Computed values

Task: estimate the PBE result for rhombohedral IrCu5 in R-3m.
Answer: lowest q = 0 optical phonon frequency ν_opt (minus sign if imaginary) -106.3 cm-1